Computed values

compound & space group & system & functional & remark & result \\
\hline
cubic NaF(100) on hexagonal LaBr$_{3}$(11$\bar{2}$0) & - & - & r2SCAN+rVV10 with HSE06 band edges & - & valence band offset (NaF relative to LaBr$_{3}$) -0.625 eV; conduction band offset (NaF relative to LaBr$_{3}$) 3.81 eV \\
CaSi–ZnS(110) interface & - & - & r2SCAN with HSE06 band edges & this method failed a lab check: a barrier's change between two contacts on one III–V crystal; this method failed a lab check: a barrier's change between two nitrides or other such compounds on Si or Ge & Schottky barrier Φ$_{n}$ 0.884 eV; Schottky barrier Φ$_{p}$ 2.47 eV \\
hexagonal AlN(10$\bar{1}$0) grown on rhombohedral InBO$_{3}$(10$\bar{1}$4) & - & - & r2SCAN+rVV10 & - & interface separation energy 2.31 J/m^2; d$_{min}$ (film–substrate) 1.79 Å; interface dipole -1.02 eV \\
tetragonal In(101) grown on hexagonal InGaO$_{3}$(0001) & - & - & r2SCAN+rVV10 & - & d$_{min}$ (film–substrate) 2.24 Å; interface dipole -1.22 eV \\
tetragonal MnIr(112) grown on cubic GaP(110) & - & - & r2SCAN+rVV10 & this method failed a lab check: work of separation & interface separation energy 2.54 J/m^2 \\
orthorhombic Cr$_{3}$C(011) grown on hexagonal AlN(11$\bar{2}$0), fit 2 & - & - & r2SCAN+rVV10 & - & d$_{min}$ (film–substrate) 1.90 Å; interface dipole 0.892 eV \\
cubic Pt(100) grown on tetragonal MnGa(001) & - & - & r2SCAN+rVV10 & - & interface separation energy 6.12 J/m^2; d$_{min}$ (film–substrate) 2.66 Å \\
Fm-3m SrO(100) on 4H SiC(11-20) & - & - & r2SCAN+rVV10 with HSE06 band edges & - & valence band offset (SrO relative to SiC) -3.70 eV; conduction band offset (SrO relative to SiC) -2.07 eV \\
MgAl2S4 on BiTeCl & - & - & r2SCAN+rVV10 & - & areal binding energy 10.2 meV/Å^2; vertical distance between the layers 3.35 Å; interface dipole -0.0198 eV \\
ML TiS$_{3}$ on a ZrSiS electrode & - & - & r2SCAN+rVV10 with HSE06 band edges & this method failed a lab check: a barrier's change between two contacts, against spectra & Schottky barrier Φ$_{n}$ 0.324 eV; Schottky barrier Φ$_{p}$ 0.791 eV \\
I4/mmm In(110) on Pmn21 AgCd2GaS4(100) & - & - & r2SCAN+rVV10 & this method failed a lab check: work of separation & interface separation energy 0.805 J/m^2 \\
Mo–Cd$_{2}$SeTe(001) interface & - & - & r2SCAN with HSE06 band edges & this method failed a lab check: a barrier's change between two contacts on one III–V crystal; this method failed a lab check: a barrier's change between two nitrides or other such compounds on Si or Ge & Schottky barrier Φ$_{n}$ 0.112 eV; Schottky barrier Φ$_{p}$ 0.985 eV \\
orthorhombic SrZnO$_{2}$(100) contacted by cubic Mo(110) & - & - & r2SCAN+rVV10 with HSE06 band edges & this method failed a lab check: a barrier's change between two metals on one substrate & Schottky barrier Φ$_{n}$ 1.93 eV; Schottky barrier Φ$_{p}$ 1.93 eV \\
monoclinic intermetallic ScTaNi₂Al₂ & C2/m, monoclinic & - & r2SCAN meta-GGA & the magnetic order is undecided & largest atomic magnetic moment 0.25 μB; spontaneous magnetization 0.00 T; modulus of the electron spin polarization P(E$_{F}$) 0.00 %; energy of the lowest non-ferromagnetic order relative to the ferromagnetic state -2 meV per magnetic atom \\
monoclinic HfO$_{2}$(10$\bar{1}$) on orthorhombic BiTaO$_{4}$(110) & - & - & r2SCAN+rVV10 with HSE06 band edges & - & valence band offset (HfO$_{2}$ relative to BiTaO$_{4}$) -0.199 eV; conduction band offset (HfO$_{2}$ relative to BiTaO$_{4}$) 1.25 eV \\
GaAlTeO$_{6}$ & P4$_{2}$nm & - & HSE06 hybrid DFT & - & calculated minimum vertical gap between the valence and conduction bands 3.69 eV \\
Er2MgIr3 & P4/mmm & (111) surface & r2SCAN meta-GGA & - & work function Φ 3.8 eV \\
Pm-3m BaZrO3(100) on Fm-3m LaP(100) & - & - & r2SCAN+rVV10 & - & interface separation energy 1.91 J/m^2; d$_{min}$ (film–substrate) 2.61 Å; interface dipole -0.923 eV \\
hexagonal Ta$_{5}$N$_{6}$(0001) grown on trigonal SrSb$_{2}$O$_{6}$(11$\bar{2}$0), fit 3 & - & - & r2SCAN+rVV10 & this method failed a lab check: work of separation & interface separation energy 3.84 J/m^2 \\
cubic ZnS(111)B on trigonal ZrS$_{2}$(0001), fit 2 & - & - & r2SCAN+rVV10 with HSE06 band edges & - & valence band offset (ZnS relative to ZrS$_{2}$) 0.807 eV; conduction band offset (ZnS relative to ZrS$_{2}$) 2.54 eV \\
ML PtTe$_{2}$ on an Au(111) electrode & - & - & r2SCAN+rVV10 & - & unrelaxed W$_{sep}$ 0.965 J/m^2; vertical distance between the monolayer and the surface 2.67 Å; WF of the contact 5.20 eV; sheet-induced vacuum level shift -0.665 eV \\
rutile GeO$_{2}$ & - & - & an optimally tuned hybrid (PBE-based) & - & tuned short-range exact-exchange admixture 26.7 %; spread of the WF selected for tuning 0.78 Å² \\
Cmc21 Sr2Nb2O7(010) on P4/nmm SnO(001) & - & - & r2SCAN+rVV10 & - & interface separation energy 0.350 J/m^2; d$_{min}$ (film–substrate) 3.51 Å; interface dipole 0.0487 eV \\
cubic NiAl(110) grown on cubic MgO(100) & - & - & r2SCAN+rVV10 & this method failed a lab check: work of separation & interface separation energy 0.683 J/m^2 \\
tetragonal CuAlS$_{2}$(110) grown on monoclinic PbTi$_{3}$O$_{7}$(100) & - & - & r2SCAN+rVV10 & - & interface separation energy 1.01 J/m^2; d$_{min}$ (film–substrate) 1.73 Å; interface dipole 1.30 eV \\
K(110) on LiF(110) (rock salt structure) & - & - & r2SCAN+rVV10 & - & interface distance d$_{int}$ 2.47 Å \\
cubic NaI(100) grown on tetragonal Ca$_{4}$P$_{2}$O(001) & - & - & r2SCAN+rVV10 & - & interface separation energy 0.740 J/m^2; d$_{min}$ (film–substrate) 3.00 Å; interface dipole 0.603 eV \\
stack of two PtSe$_{2}$ monolayers & - & - & r2SCAN+rVV10 & - & layer-breathing force constant per unit area (K$_{z}$) 40.0 GPa/nm; shear stiffness per unit area 36.0 GPa/nm; interlayer gap between outermost atomic planes 2.80 Å \\
tetragonal SnF$_{4}$(001) contacted by cubic Cu(100) & - & - & r2SCAN+rVV10 with HSE06 band edges & this method failed a lab check: a barrier's change between two metals on one substrate & Schottky barrier Φ$_{n}$ -0.00753 eV; Schottky barrier Φ$_{p}$ 5.55 eV \\
cubic PbS(100) grown on cubic InAs(100) & - & - & r2SCAN+rVV10 & - & interface separation energy 0.705 J/m^2; d$_{min}$ (film–substrate) 2.75 Å; interface dipole -0.486 eV \\
Al$_{5}$TiO$_{9}$ & P$\bar{1}$ & - & r2SCAN meta-GGA & - & magnetic moment per atom 0.0 μB per atom \\
Ta2Ni3Be & P63/mmc & - & r2SCAN meta-GGA & the crystal is unstable & energy liberated by reaction with solid Al 2.19 eV per Al atom \\